First-principles data

In incorporated on the Si sublattice (In_{Si}) (next to 4 Co, 2 Pt and 2 Si) in CoPtSi2 [Pmc21, #26] (with 6.25% indium) was studied in DFT (PBE), where its density of states within about 0.4 eV of the Fermi level equals 0.297 states/eV per atom.
Within DFT (PBEsol), a neutral Zr-on-Hf antisite (Zr_{Hf}) (site 1 of 2) in Hf2Zr2N3 [R3m, #160] (28-atom host supercell) (remark: doubtful) is found to have a density of states within about 0.4 eV of the Fermi level of 0.435 states/eV per atom.
A neutral C vacancy (V_{C}) in ordered Hf0.5Zr0.5C [R-3m, #166] (28-atom host supercell) was studied in r²SCAN+D3(BJ)+SOC, where its density of states within about 0.4 eV of the Fermi level equals 0.164 states/eV per atom.
C substituting for As (site 8 of 8) in Sc3B5As8 [Pm] (1 in 16) was studied in r2SCAN meta-GGA, where its density of states within about 0.4 eV of the Fermi level equals 0.296 states/eV per atom.
Within DFT (PBE), L12 LaPb3 [Pm-3m, #221] is found to have a density of states within about 0.4 eV of the Fermi level of 0.609 states/eV per atom, a shear modulus (Hill average) of 20.76 GPa, a Young's modulus (Hill average) of 54.35 GPa, an elastic constant C11 of 66.59 GPa, an elastic constant C12 of 37.87 GPa and an elastic constant C44 of 26.58 GPa.
Within DFT (PBEsol), Hf incorporated on the Zr sublattice (Hf_{Zr}) (site 4 of 4) in ordered ZrAs1.5P0.5 [Pm, #6] (with 12.5% hafnium) is found to have a density of states within about 0.4 eV of the Fermi level of 0.180 states/eV per atom.
MgSnN2 [P-6m2, #187] was studied in DFT (PBEsol) (remark: doubtful), where its density of states within about 0.4 eV of the Fermi level equals 0.049 states/eV per atom.
Within DFT-LDA, Ta6CN2 [P312] is found to have a density of states within about 0.4 eV of the Fermi level of 0.304 states/eV per atom.
Within SCAN, Ag incorporated on the Ni sublattice (Ag_{Ni}) in Ru2Ni [P-3m1, #164] (with 25% silver) is found to have a density of states within about 0.4 eV of the Fermi level of 1.128 states/eV per atom.
β-Sn [I41/amd, #141] was studied in DFT (PBE), where its density of states within about 0.4 eV of the Fermi level equals 0.506 states/eV per atom.
Within r2SCAN meta-GGA, Ir2Pd [I4/mmm, #139] (ε_biaxial = -0.8%, strain plane (001)) (remark: doubtful: the average over energy may be far from the value at the Fermi level itself, and can even change the other way) is found to have a density of states within about 0.4 eV of the Fermi level of 1.123 states/eV per atom.
Within DFT (PBE), a neutral Re vacancy in WReO6 [P4/mmm] (32-atom cell) (remark: doubtful) is found to have a density of states within about 0.4 eV of the Fermi level of 0.447 states/eV per atom.